Computed values

compound; symmetry; functional; result; experimental value
Cs-Pt-Ag compound CsPtAg; P4_2/mmc; DFT (r2SCAN); atomic volume 39.8 Å³ per atom; -
Ca2TeBr2; P-3m1; r2SCAN+rVV10; incompressibility 22 GPa; -
LiBr; F-43m; hybrid DFT (HSE06); computed E_gap 6.23 eV; LiBr (rock salt, Fm-3m): band gap = 7.6 eV (mostly low-temperature values)
La2Sn2O5; R-3m; r2SCAN+rVV10; "mass density 5.97 g cm⁻³; signed distance to the hull of all other phases (positive above) 353 meV per atom; crystal binding energy relative to isolated atoms 5.74 eV atom⁻¹"; -
Na2NiCoO4 (sodium nickel cobalt oxide); C2/c; DFT (r2SCAN); enthalpy of formation -1.46 eV atom⁻¹; -
RbPbCl3 (rubidium lead chloride); R3m; r2SCAN+rVV10; computed E_gap 5.01 eV; -
Ti7Mo3Te16 (titanium molybdenum telluride); Cm; DFT (r2SCAN); incompressibility 41 GPa; -
Sc-Zr-Ni compound ScZrNi2; Fm-3m; DFT (PBEsol); "shear modulus μ 44 GPa; Young's modulus E 119 GPa"; -
CoSiTe4; C2/m; r2SCAN+rVV10; net magnetic moment μ 0.00 Bohr magnetons per atom; -
SrCoPd; P21/m; DFT (r2SCAN); enthalpy of formation -0.36 eV atom⁻¹; -
cubic SrHfO3; Pm-3m; DFT (r2SCAN); "mass density 7.47 g cm⁻³; crystal binding energy relative to isolated atoms 6.95 eV atom⁻¹"; SrHfO3 (orthorhombic perovskite, Pnma): density = 7.6 g/cm³
Al3CO2; P2_1/c; DFT (r2SCAN); "mass density 2.74 g cm⁻³; signed distance to the hull of all other phases (positive above) 44 meV per atom; crystal binding energy relative to isolated atoms 5.89 eV atom⁻¹"; -